magnesium oxide (MgO), Ce incorporated on the Mg sublattice, using elemental reference phases for the atomic chemical potentials / r²SCAN with HSE06 band edges (remark: an unsure finite-size correction; not checked against measurements) / formation energy ΔEf with the Fermi level at the center of the bandgap 1.60 eV / defect charge state q (EF at midgap) 2 e
hydroxylated (-111) surface of monoclinic ZrO2 with 4.5 bridging OH groups per nm², surface O atom (bonded to Zr, and to Hf of the adsorbate; accepting an H bond from O; 0.4 Å above the adsorbate-free surface's top heavy atom) beside the adsorbed product of the step O-H* + Hf(NMe2)4 → O-Hf(NMe2)3* + HNMe2, adsorbed at an areal density of 0.75/nm² / PBEsol ΔSCF on r²SCAN+rVV10 geometries (remark: its lab check passed, but had no case like this; the product may have lower forms) / EB(O 1s) (adsorbate-free surface E_vac = 0, calibrated to one experimental line) 534.62 eV / O 1s relative binding energy (substrate line set to zero) -0.21 eV
4H-SiC (space group P63mc), Na on Si's site, 4H polytype, quasi-cubic (k) Si site, neutral, 3 unpaired electrons / PBEsol (partly with r²SCAN force constants) + T-matrix (remark: not checked against measurements; leaves out scattering by the defect's spin or reorientation; the change in the bonds probably reaches beyond the atoms calculated; from a small supercell, whose images affect the defect strongly) / ν_res for phonon scattering 4.9 THz
HCl adsorbed on fluorinated rutile TiO2(110) with 5.2 terminal and 5.2 bridging F per nm², adsorbed as the whole molecule, 0.87 per square nanometre / RPA+rSE@PBEsol//r²SCAN+rVV10 (remark: not checked against measurements; depends on the slab's thickness; the surface is metastable, as it has a lower form) / adsorption energy, defined as E(adsorbate/surface) − E(surface) − E(free adsorbate) -0.22 eV
the aqueous cleavage of the Si-N bond of SiF3-NH2 (a cluster model of silicon nitride) by H3PO4, 3 further explicit waters, etchant at 1 mol/L, associative path / ωB97M-V/SMD//B3LYP-D4 (remark: this method missed its lab check) / electronic energy of the fourth transition state relative to the separated reactants (Si-N breaks and 4 H transfers) -62.6 kJ/mol / electronic energy of the post-reactive complex measured from the reactants at infinite separation -148.9 kJ/mol
gas-phase ion-pair formation e⁻ + Hf(OMe)4(PH3) → Hf(OMe)4⁻ + PH3⁺ + e⁻ / ωB97M-V//ωB97X-D3(BJ) (remark: not checked against measurements) / Eth (thermochemical, 0 K) 10.70 eV
CHCHCHCHCC(ads) → CCHCHCHCC(ads) + H(ads) on the Cu(111) surface / rev-vdW-DF2 (remark: not checked against measurements) / ΔEr (each adsorbed species calculated separately) 0.15 eV
ZrSiO4 (space group I41/amd), interstitial H, in its lowest form at each charge / DD-r²SCAN (remark: not checked against measurements) / lowest eigenvalue of the elastic dipole tensor in charge state +1, with the Fermi level at the VBM (positive for lattice expansion) -0.3 eV / middle eigenvalue of the elastic dipole tensor, charge state +1, EF at the valence band maximum (positive for lattice expansion) 2.3 eV / largest eigenvalue of the defect force-dipole tensor at charge +1, with the Fermi level at the valence band edge (positive when the defect expands the lattice) 6.1 eV
SiHBr adsorbed on Si-terminated ZrSi2(021) (axes c < a < b) / r²SCAN+rVV10//rev-vdW-DF2 (remark: the same calculation in rev-vdW-DF2 missed its lab check) / reaction energy to form it from the gases SiH4, HBr and H2 -1.82 eV
dissociative electron ionisation of an isolated YOF molecule into YF⁺, atomic oxygen and 2 outgoing electrons / B2GP-PLYP-D3(BJ)//ωB97X-D3(BJ) (remark: not checked against measurements) / Eth (thermochemical, 0 K) 12.72 eV
low-density amorphous InGaZnO4 (4.75 g/cm³), Ga atom (bonded to 4 O at 1.81 to 1.89 Å), pristine, quenched model 6 / DFT (r2SCAN) (remark: such values missed their lab check; a learned potential made the glass) / nuclear quadrupole coupling constant C_Q of ⁷¹Ga -18.0 MHz / electric-field-gradient (EFG) asymmetry η 0.16
amorphous In-Zn oxide (In:Zn = 1:5), In atom (with a share of the trapped electrons; neighbours O at 2.17, 2.22 and 2.27 Å; nearest metal Zn at 2.80 Å; 4.38 Å from the defect) at interstitial H (charge -1; as a hydroxyl; nearest metals Zn at 2.4 Å, Zn at 2.4 Å, Zn at 2.6 Å, Zn at 2.8 Å and Zn at 2.9 Å) / HSE06 ΔSCF on r²SCAN geometries (remark: not checked against measurements; a learned potential made the glass; it may ionize in a larger cell; metals trap two of the electrons, and in HSE06 such forms are almost never as stable as charge +1; includes a lasting rearrangement of the glass; without the cell's charged background, about 0.2 eV higher per unit of positive charge) / In 3d binding energy relative to the average for indium in the defect-free film -0.46 eV
bare α-Al2O3(0001), C atom (bonded to 3 H and C; one of 2 alike) of intact adsorbed AlMe2(OiPr), coverage 0.73 per nm² / r²SCAN ΔSCF on r²SCAN+rVV10 geometries (remark: its lab check passed, but had no case like this; at best metastable, as a reacted form is lower) / EB(C 1s) (adsorbate-free surface E_vac = 0, calibrated to one experimental line) 290.03 eV
Cu2O(100) with 5.6 bridging OH/nm² (model of native copper oxide), MoF6 adsorbed, in-plane cell area 1.43 nm² / transition-state theory on rev-vdW-DF2//r²SCAN+rVV10 (remark: not checked against measurements; a structure isn't fully relaxed; an electron probably moves on adsorption; the adsorbed molecule is an ion) / Arrhenius parameter Ea of molecular desorption at 250 °C 1.03 eV / log10 of the rate coefficient for molecular desorption in s⁻¹ at 150 °C 2.6 / log10 of the rate coefficient for molecular desorption in s⁻¹ at 250 °C 4.9 / log10 of the rate coefficient for molecular desorption in s⁻¹ at 350 °C 6.5 / log10 of the rate coefficient for molecular desorption in s⁻¹ at 450 °C 7.6
RuAl(110) + 8.0 F/nm² (adsorbed on the bare surface), reaction F(g) → F(surface), 1.00 nm² slab cell / r²SCAN+rVV10 (remark: this method missed its lab check; a rebuilt layer, which a real surface needn't reach; r2SCAN+rVV10's magnetism here may be an artefact) / cumulative average reaction energy up to this coverage, starting from zero -5.12 eV
polar orthorhombic HfO2 (space group Pca2_1) with 3.12% of the cations replaced by La and 3.12% by Ta, unstressed, one Hf30LaTaO64 SQS, uniform polarization inversion, polar → tetragonal → reversed polar / DFT (r2SCAN) (remark: not checked against measurements) / energy barrier for polarization reversal 75.1 meV per formula unit / energy of the switched state relative to the initial state, with the dopant sites unchanged -3.6 meV per formula unit / Ps along c (ΔP/2) 51.0 μC cm⁻²
bixbyite In2O3 (space group Ia-3), Be on In's site, charge -1, on the In site with 6 O at 2.13 to 2.23 Å / DFT (r2SCAN) (remark: such values missed their lab check, which had only other elements) / ΔEB(In 3d) relative to the perfect crystal (initial state, mean of 2 atoms 4.1 Å from the defect centre) -0.70 eV / In 3d XPS binding energy shift from the pristine host (initial-state approximation, one atom 4.4 Å away from the defect center) -0.48 eV
bare W(110) surface, reaction C6H13S* + H2O → HexSH + OH* at a full inhibitor layer of hexanethiol (bound by HexSH → C6H13S* + ½ H2; 6.1 per nm²), 1.48 nm² slab cell, gas phase at 10 Pa / transition-state theory on rev-vdW-DF2//r²SCAN+rVV10 (remark: r2SCAN+rVV10 missed its lab check on layers' densities and losses; the reference surface relaxed to a lower form; with estimated vibrations) / kB T² d ln k_des/dT for the gaseous product at 250 °C 1.54 eV / common logarithm of k_des in s⁻¹ for the volatile product at 250 °C 5.8
amorphous 5:1:3 indium-gallium-zinc oxide, O atom (bonded to 2 In and 2 Zn; 2.90 Å from the defect) at an O vacancy holding one H (charge -1; as H on metal; the missing O was bonded to 2 In, 1 Ga and 1 Zn; nearest metals In at 1.8 Å, In at 1.9 Å, In at 2.7 Å, In at 3.3 Å and Ga at 3.6 Å) / LAK on r²SCAN geometries (remark: such values missed their lab check; a learned potential made the glass; it may ionize in a larger cell; metals trap two of the electrons, and in HSE06 such forms are almost never as stable as charge +1) / C_Q (e²qQ/h) of ¹⁷O -1.70 MHz
pentamolybdenum trisilicide (Mo5Si3) (space group I4/mcm), vacancy-mediated Si self-diffusion jump, hop by (0, 0, -0.5) in crystal coordinates, 2.45 Å long, between symmetry-related Si sites (4a) / RPBE (remark: not checked against measurements) / energy barrier Eb 0.84 eV
the reaction Al(Me-amd)(CH3)* → Al(Me-amd)* + CH3* on Al/Co-terminated CoAl(110), Me-amd: N,N'-dimethylacetamidinate / r²SCAN+rVV10//rev-vdW-DF2 (remark: this method puts whole depositions too far uphill; the slab's lower magnetic state isn't used) / ΔEr (each adsorbed species calculated separately) -0.40 eV
Σ21 (4-21)[11-2] symmetric tilt grain boundary in fluorite CoSi2 / DFT (r2SCAN) (remark: not checked against measurements; may include another fault beside the boundary; a lower structure may exist; may depend on the cell's size) / ideal work of separation 3.19 J/m^2
a-SiO2 (4.1 OH/nm²), band of the O-H stretch of hydrogen-bonded OH bonded to Si (one mode per cell) at the reacting site after the step O-H* + HfCl4 → O-HfCl3* + HCl, 1.5 nm² per periodic cell / DFT (PBEsol) (remark: not checked against measurements; one small patch, and a learned potential made the glass; the product may have lower forms; rough, from few k-points) / IR intensity per cell summed over both in-plane directions 1400 km/mol
Fd-3m Si_(1−x)Ge_x with x = 0.463% (2.3×10²⁰ substitutional Ge atoms per cm³), non-SOC calculation, ordered array of neutral impurities, host at its undoped r2SCAN lattice constants / TASK on r²SCAN geometries (remark: not checked against measurements; the relaxation didn't fully converge) / electron–dopant coupling strength (RMS matrix element × cell volume, Δk = 0.39 Å⁻¹, 0.00 eV from the CB edge) 15 eV Å³